{"formula": "RbCaCl3(101) slab", "sg": "P4/mbm", "case": "8.7 Å film", "xc": "TASK", "remark": "doubtful", "calculated energy gap [eV]": 7.46}
{"formula": "beta-Sr2SiO4", "sg": "P21/c", "case": "Cu substituting for Si, 1 in 4", "xc": "r²SCAN", "substitution energy [eV]": 9.98}
{"formula": "Hf2Pd9Sn", "sg": "P4/mmm", "case": "neutral V_Hf, 24-atom cell, from the pure elements", "xc": "HSE", "remark": "doubtful: it includes the strain energy of another functional's geometry", "E_form [eV]": 5.19}
{"formula": "Ba3MnGe2O8", "sg": "P-3m1", "xc": "SCAN0", "calculated maximum gap around the Fermi energy [eV]": 5.334, "calculated energy separation between the highest filled and lowest empty states [eV]": 5.334, "largest on-site spin moment [μB]": 4.607}
{"formula": "BaCuSF(100) slab", "sg": "P4/nmm", "case": "8.1 Å film", "xc": "r²SCAN", "E_vac − E_VBM [eV]": 3.58}
{"formula": "Mg4In5Ga", "case": "(001) film, about 14 Å thick (on the ordered crystal's own axes)", "xc": "LDA", "remark": "doubtful", "density of electronic states g(E) within roughly 0.2 eV on either side of the Fermi level [states/eV per atom]": 0.379}
{"formula": "InAlSeS", "sg": "Cm", "xc": "r²SCAN", "calculated energy gap [eV]": 0.00}
{"formula": "In2Al3P2As3", "sg": "C2", "case": "neutral P_i, 30-atom cell, from the pure elements", "xc": "GGA-PBEsol", "remark": "doubtful", "E_form [eV]": 2.62}
{"formula": "PbSnS2(010) slab", "sg": "Pmmn", "case": "8.8 Å film", "xc": "r²SCAN", "E_vac − E_CBM [eV]": 3.45}
{"formula": "Mg5RhCu4", "sg": "P4/mmm", "case": "Ag substituting for Mg (site 2 of 3), 1 in 20", "xc": "GGA-PBEsol", "substitution energy [eV]": 0.19}
{"formula": "Fe3Ir", "sg": "Pmmn", "xc": "GGA-PBEsol", "remark": "doubtful", "density of electronic states g(E) within roughly 0.2 eV on either side of the Fermi level [states/eV per atom]": 1.261, "Voigt–Reuss–Hill shear modulus [GPa]": 173.0, "E_VRH [GPa]": 417.2, "largest on-site spin moment [μB]": 1.032, "polycrystalline Poisson's ratio ν (Hill average)": 0.205, "polycrystalline longitudinal sound velocity [km s⁻¹]": 5.867}
{"formula": "Sc2ZrCoCu2Al3", "sg": "Amm2", "xc": "r²SCAN", "heat of formation [eV atom⁻¹]": -0.49}
{"formula": "HfCo6Ga5(010) slab", "sg": "Cmmm", "case": "18.3 Å film", "xc": "HISS", "remark": "doubtful: it includes the strain energy of another functional's geometry", "surface energy γ [J m-2]": 0.34}
{"formula": "ZrFeGa5", "sg": "P4/mmm", "case": "neutral V_Ga (12-fold site), 28-atom cell, from the pure elements", "xc": "HSE", "remark": "doubtful: it includes the strain energy of another functional's geometry", "E_form [eV]": 1.09}
{"formula": "AlSb", "case": "Mo_Al, 1 in 16", "xc": "HLE17", "total spin moment ms of the cell [μB]": 0.999, "largest on-site spin moment [μB]": 1.125}
{"formula": "Al6NAsSb4", "sg": "C2", "case": "neutral V_Sb (site 4 of 4), 36-atom cell, from the pure elements", "xc": "MACE-MPA-0+D3(BJ) (machine-learned potential)", "E_form [eV]": 2.24}
{"formula": "Sc3CuZn3Si2", "sg": "P-62m", "case": "(10-10) surface, 16.6 Å film", "xc": "r²SCAN", "surface energy γ [J m-2]": 1.73}
{"formula": "Mg6PtGa2", "sg": "P-62m", "case": "Cu_Pt, 25% Cu", "xc": "HSE", "density of electronic states g(E) within roughly 0.4 eV on either side of the Fermi level [states/eV per atom]": 0.296}
{"formula": "Zr5Sn3C", "sg": "P63/mcm", "case": "Sb_Sn, 1 in 12", "xc": "r²SCAN", "substitution energy [eV]": -0.48}
{"formula": "SrLa4Se5(110) slab", "sg": "I4/mmm", "case": "12.1 Å film", "xc": "HSE", "remark": "doubtful: it includes the strain energy of another functional's geometry", "surface energy γ [J m-2]": 0.50}
{"formula": "YRh2Sn", "sg": "I4/mmm", "xc": "MACE-MPA-0 (machine-learned potential)", "remark": "doubtful: it relaxed to a cell whose proportions differ from the given one's by over 8%", "elastic stiffness coefficient c44 [GPa]": 54.10, "polycrystalline Poisson's ratio ν (Hill average)": 0.370, "polycrystalline longitudinal sound velocity [km s⁻¹]": 4.163, "polycrystalline shear wave velocity [km s⁻¹]": 1.891, "elastic-constant Debye temperature TD [K]": 239.9}
{"formula": "IrPdSi2(010) slab", "sg": "P21/m", "case": "10.5 Å film", "xc": "r²SCAN", "surface energy γ [J m-2]": 1.94}
{"formula": "Pd6InBi2(10-10) slab", "sg": "P-62m", "case": "19.5 Å film", "xc": "HSE12s", "remark": "doubtful: it includes the strain energy of another functional's geometry", "surface energy γ [J m-2]": 0.99}
{"formula": "Y3Fe4Ga4", "sg": "I-43m", "xc": "LDA", "calculated energy gap [eV]": 0.00}
{"formula": "KRhSe2", "sg": "C2/m", "xc": "r²SCAN", "Voigt–Reuss–Hill shear modulus [GPa]": 32.94, "E_VRH [GPa]": 83.43, "elastic stiffness coefficient c11 [GPa]": 117.5, "elastic stiffness coefficient c12 [GPa]": 41.99, "elastic stiffness coefficient c13 [GPa]": 33.34, "elastic stiffness coefficient c33 [GPa]": 89.50}
{"formula": "Be2ZnSe3", "sg": "Cc", "case": "(010) surface, 11.3 Å film", "xc": "optB86b-vdW", "E_vac − E_CBM [eV]": 3.31}
{"formula": "LaPtInGa2", "sg": "P4/nmm", "xc": "GGA-PBEsol", "volume per atom [Å³ per atom]": 21.0}
{"formula": "MnFe3Se4", "sg": "P-42m", "case": "In substituting for Mn, 1 in 4", "xc": "GGA-PBEsol", "cell parameter a [Å]": 5.325, "c [Å]": 5.343, "⟨d⟩ from the doped site to its 10 NNs [Å]": 2.663, "relative change in mean atomic volume [%]": 0.691}
{"formula": "2H-SnS2", "sg": "P-3m1", "case": "Si_Sn, 11.1% Si", "xc": "r²SCAN+rVV10", "cell parameter a [Å]": 3.621, "c [Å]": 5.961, "⟨d⟩ from the doped site to its 6 NNs [Å]": 2.365, "relative change in mean atomic volume [%]": -2.224}
{"formula": "L21 ScAu2Al(110) slab", "case": "9.2 Å film", "xc": "PET-OMat-S (machine-learned potential)", "surface energy γ [J m-2]": 1.05}
{"formula": "Hf3TaS2Se6", "sg": "P2/m", "case": "neutral V_Se (next to 1 Hf and 2 Ta), 36-atom cell", "xc": "HSE06+D3(BJ)", "density of electronic states g(E) within roughly 0.4 eV on either side of the Fermi level [states/eV per atom]": 0.193}
{"formula": "Ag2Cu3In", "sg": "P3m1", "case": "neutral V_Cu (site 3 of 6), 48-atom cell", "xc": "r²SCAN", "density of electronic states g(E) within roughly 0.4 eV on either side of the Fermi level [states/eV per atom]": 0.310}